MoNi4 (space group I4/m), -3% (001) biaxial strain
functional: DFT-LDA
electronic DOS in a window of about ±0.2 eV centered on the Fermi energy: 1.060 states/eV per atom
energy difference ΔE with respect to the unstrained lattice: 21.54 meV per atom
avg. in-plane stress (+ = tension): -10.76 GPa

LiLuSi2O6 (space group R-3)
functional: WC
CBM effective mass: 0.56 m0

BaBi2S4 (space group R-3m)
functional: AFQMC
cohesive energy Ec: 3.652 eV per atom

cadmium carbodiimide (CdCN2) (space group R-3m), +1% (0001) biaxial strain
functional: DFT-LDA
ε∞ (isotropic average): 4.578
directionally averaged long-wavelength refractive index: 2.139
linear birefringence (e-ray index minus o-ray index): 0.723

MgZrAu2 (space group P63/mmc)
functional: GGA-PBEsol
electronic DOS in a window of about ±0.2 eV centered on the Fermi energy: 0.450 states/eV per atom
arithmetic mean of the Voigt and Reuss shear moduli: 53.30 GPa
E_Hill: 140.4 GPa
elastic tensor component C11: 200.7 GPa
elastic tensor component C12: 81.95 GPa
elastic tensor component C13: 78.39 GPa

PtAl (space group P4/nmm)
functional: PET-OMAD-S (machine-learned potential)
cell volume per atom: 14.6 Å³/atom

Ta2ZrMoP4 (space group Pmm2), lattice fixed to that of Ta2NbMoP4
functional: SCAN
electronic DOS in a window of about ±0.2 eV centered on the Fermi energy: 0.236 states/eV per atom

ordered In0.6Ga0.2Al0.2P (space group Cm)
functional: DFT-LDA
formation energy from the elements: -0.33 eV per atom

NaBiF4 (space group P4/mmm)
functional: HSE
formation energy from the elements: -2.62 eV per atom

ordered GeS0.4Se0.6 (space group R-3m)
functional: r²SCAN
calculated energy band gap: 0.00 eV

YCd2SbO6 (space group R3), lattice fixed to that of YCd2BiO6
functional: HSE
average nearest-neighbor distance: 2.088 angstrom
mean bond length between the Sb site and its 6 nearest neighbours: 2.016 angstrom

Ta3GaC (space group Cmcm)
functional: GGA-PBEsol
formation energy from the elements: -0.54 eV per atom

Hf2CCd (space group R3m)
functional: r²SCAN
cell volume per atom: 17.6 Å³/atom

ordered Zn0.2Hg0.8S0.2Se0.2Te0.6 (space group Cm)
functional: Stillinger-Weber (force field)
cell volume per atom: 29.3 Å³/atom

MgZr3 (space group I4/mmm), -0.75% (001) biaxial strain
functional: PET-MAD-S 1.6 (machine-learned potential)
remark: without LO-TO splitting
highest Γ-point phonon frequency: 248 cm-1

SrZrO2Te (space group P4mm)
functional: WC
calculated direct band gap: 1.764 eV